First-principles data

At the the study of adsorption in BEEF-vdW (on RPBE's structures) level, the (112) facet of C1 Si1 Th1 W2 (Cmcm) shows a BEEF-vdW ensemble uncertainty in the H adsorption energy of 0.10 eV.

At the the study of adsorption in BEEF-vdW (on RPBE's structures) level, the (01-11) facet of Al1 W2 (P-3m1) (slab: large) shows a BEEF-vdW ensemble uncertainty in the H adsorption energy of 0.07 eV.

At the the study of adsorption in BEEF-vdW (on RPBE's structures) level, the (112) facet of As1 In1 Pd5 (P4/mmm) shows a BEEF-vdW ensemble uncertainty in the H adsorption energy of 0.11 eV, a BEEF-vdW ensemble uncertainty in the O adsorption energy of 0.24 eV and a BEEF-vdW ensemble standard deviation of E_ads(H) − E_ads(O) of 0.20 eV.

At the the study of adsorption in BEEF-vdW (on RPBE's structures) level, the (100) facet of Dy1 Li1 O8 Pd6 (Pm-3) shows a BEEF-vdW ensemble uncertainty in the H adsorption energy of 0.18 eV, a BEEF-vdW ensemble uncertainty in the S adsorption energy of 0.28 eV and a BEEF-vdW ensemble standard deviation of E_ads(H) − E_ads(S) of 0.36 eV.

According to the study of adsorption in BEEF-vdW (on RPBE's structures), the (110) facet of Cu3 P1 Se4 (P-43m) has a BEEF-vdW ensemble uncertainty in the H adsorption energy of 0.10 eV, a BEEF-vdW ensemble standard deviation of the CO adsorption energy of 0.14 eV and a σ_BEEF-vdW(ΔE_ads(H) − ΔE_ads(CO)) of 0.18 eV.

At the the study of adsorption in BEEF-vdW (on RPBE's structures) level, the (10-10) facet of Bi1 Rh2 Sn1 (P-6m2) shows a BEEF-vdW ensemble uncertainty in the H adsorption energy of 0.09 eV, a BEEF-vdW ensemble standard deviation of the OOH adsorption energy of 0.22 eV and a σ_BEEF-vdW(ΔE_ads(H) − ΔE_ads(OOH)) of 0.20 eV.

At the the study of adsorption in BEEF-vdW (on RPBE's structures) level, the (010) facet of Ge1 Na1 Zn1 (Imm2) (slab: large) shows a BEEF-vdW ensemble uncertainty in the H adsorption energy of 0.07 eV.

According to the study of adsorption in BEEF-vdW (on RPBE's structures), the (110) facet of Cu8 Sn1 (I4/mmm) has a BEEF-vdW ensemble uncertainty in the H adsorption energy of 0.11 eV.